DFT results

r²SCAN run on copper (Cu) (space group Fm-3m), free-standing [110] nanowire (d = 0.76 nm), 10 atoms/cell finished: broken-bond fraction of the ideal bulk-truncated structure (bulk bonds ≤ 3.03 Å) = 30 %, undercoordinated atom fraction (as cut, before relaxation) = 80 %
RPBE//rev-vdW-DF2 run on the reaction Ta(N(CH3)2)(NH2)* + H* → Ta(NH2)* + HN(CH3)2* on N-terminated ε-TaN(10-11) finished: activation barrier from reactants adsorbed at infinite separation = 2.25 eV
TASK on r²SCAN+rVV10 geometries run on 2H-MoTe₂ (space group P63/mmc) with As replacing 2.08% of the Te atoms (5.4×10²⁰ cm⁻³), non-SOC calculation, bulk layered phase, ordered array of charge-neutral dopants, undoped lattice constants from r2SCAN+rVV10 (remark: not checked against measurements) finished: doping-induced shift of the lowest sublevel of the split valence band edge = -0.343 eV, spectral weight (SW) of the lowest of the levels split from the top of the valence band = 18 %, ΔE on doping of the 2nd-lowest split VBM level = 0.139 eV, spectral weight carried by the second-lowest component of the split valence band maximum = 80 %
PBEsol on r²SCAN geometries run on W2C (space group P-31m), dissolved Si, rich limits set by the pure elements or spontaneous vacancies, ignoring other compounds (remark: not checked against measurements) finished: equilibrium activation energy for diffusion by the interstitial mechanism, relative to its most stable site (W-rich limit) = 3.43 eV, equilibrium activation energy for diffusion by the interstitial mechanism, relative to its most stable site (C-rich limit) = 3.54 eV
r²SCAN-D4//ωB97X-D3(BJ) run on gas-phase dissociation AlMe(NHMe) → AlMe + NHMe (remark: not checked against measurements) finished: D_0 = 2.79 eV
ωB97M-V/SMD//B3LYP-D4 run on aqueous oxidation of the Si-Si bond of SiH3-SiH3 (a cluster model of silicon) by peracetic acid, 3 additional explicit water molecules, 1 M etchant, single-step oxidation (remark: this method missed its lab check) finished: Gibbs free energy of the reactant complex relative to the separated reactants at 25 °C = 23.6 kJ/mol, Gibbs energy of the transition state relative to the separated reactants (2 Si-O bonds form, Si-Si breaks, O-O breaks and H transfer, 25 °C) = 117.0 kJ/mol, relative free energy of the product complex (PC) at 25 °C, with the sum of the isolated reactants set to zero = -482.7 kJ/mol
CCSD(T)//PBE0-D3(BJ) run on gas-phase reaction CH3CH2CH3 → C2H5 + CH3 finished: molar enthalpy of reaction at 298 K = 369.1 kJ/mol
r²SCAN+rVV10 run on clean TiN(100), reaction Mo(NMe2)4 → C8H23MoN4* + H* (by C-H scission, on the surface's metal atoms; Mo(NMe2)4 = tetrakis(dimethylamido)molybdenum) at a full inhibitor layer of bis(dimethylamino)dimethylsilane (bound by SiMe2(NMe2)2 → SiC4H12N* + C2H6N*; 1.1 per nm²), less one molecule per cell,, 1.78 nm² surface unit cell finished: transition-state C–H distance (reacting atoms) = 1.63 Å, transition-state H–Ti distance (reacting atoms) = 1.86 Å, transition-state C–Ti distance (reacting atoms) = 2.33 Å
r²SCAN run on baddeleyite-type hafnium(IV) oxide, Zr_Hf–Nᵢ complex, charge +3, C1 symmetry, local vibrational mode: the 2nd highest of 2 (remark: the structure may be metastable in r2SCAN; may lie within the host's longitudinal optical band) finished: fraction of the mode's kinetic energy localized on the defect's N atom = 0.45, fractional contribution to the kinetic energy of the mode from one oxygen atom located 1.39 Å from the defect nitrogen = 0.20, mode KE fraction on one nearby O = 0.07, fractional contribution to the kinetic energy of the mode from one oxygen atom located 1.44 Å from the defect nitrogen = 0.05, fractional contribution to the kinetic energy of the mode from one oxygen atom located 1.43 Å from the defect nitrogen = 0.03
HSE06 (partly with r²SCAN force constants) + T-matrix and Boltzmann transport run on 4H-carborundum, Er_Si center, 1×10²⁰ cm⁻³ defects of charge -1 on quasi-cubic Si sites of the 4H lattice, ignoring scattering by free carriers (remark: the same calculation in r2SCAN missed its lab check on dopants that give free carriers; the defect's scattering is probably a little low; from a small supercell, whose images affect the defect strongly) finished: lattice thermal conductivity perpendicular to the c axis at room temperature = 143 W m⁻¹ K⁻¹, κph(300 K) along c = 124 W m⁻¹ K⁻¹
RPBE ΔSCF on r²SCAN+rVV10 geometries run on bare Mo(110), C atom (in C10H24MoN3; bonded to 3 H and N; one of 2 alike) of reacted Mo(NtBu)2(NMe2)2 (split into C10H24MoN3 (on Mo) and C2H6N (on Mo)), coverage 0.65 per nm² (remark: not checked against measurements; other products may be lower) finished: core-level C 1s binding-energy shift (relative to C bonded to 3 H and N in gaseous Mo(NtBu)2(NMe2)2, after adding the adsorbate-free surface's work function) = -0.78 eV
r²SCAN+rVV10 on rev-vdW-DF2 geometries run on one V atom on free-standing monolayer 1H-TaS2 with two S vacancies, one in each face and as close as they can be (remark: this method missed its lab check; noisy, as this method makes the sheet falsely magnetic) finished: E_sheet + E_free atom − E_sheet+atom at the most stable site = 4.74 eV, transition-state energy for penetration relative to the free atom = -2.26 eV, energy of the lowest-energy site referenced to the adatom on the pristine sheet = -0.21 eV, transition-state energy for passing through the sheet, relative to an adatom on the pristine sheet = 2.28 eV
r²SCAN+rVV10 run on NiAl(110) surface carrying 4.3 adsorbed iodine atoms per nm², with no adsorbates beforehand, removal of one surface atom as Ni(g), surface unit cell of 0.92 nm² (remark: not checked against measurements; an upper bound) finished: lowest-energy removal cost among the sites examined, any ligands taken off the surface = 5.69 eV
rev-vdW-DF2//r²SCAN+rVV10 run on AlMe3 adsorbed on fluorinated anatase TiO2(001), with 4.7 terminal F per nm², coverage 0.78 per nm², intact (remark: not checked against measurements; the real surface's reconstruction is left out; counts from the monomer, though the vapour can be largely dimers; at best metastable, as a reacted form is lower in r2SCAN+rVV10) finished: E_slab+ads − E_slab − E_ads,free = -1.11 eV
LAK on r²SCAN geometries run on amorphous oxide with a metal composition of In:Ga:Zn = 1:2:1, O atom (bonded to 1 In, 1 Ga and 2 Zn; 2.64 Å from the defect) at an O vacancy (charge 0; the missing O was bonded to 1 In, 2 Ga and 1 Zn; nearest metals In at 1.4 Å, Ga at 1.8 Å, Zn at 2.5 Å, Ga at 2.5 Å and Ga at 3.5 Å) (remark: such values missed their lab check; a learned potential made the glass) finished: oxygen-17 quadrupolar coupling C_Q = -2.71 MHz
HSE run on CsCl-type ScZn, at the r2SCAN equilibrium geometry finished: ρ₀λ product (constant mean free path approximation) = 10.9 ×10⁻¹⁶ Ω m²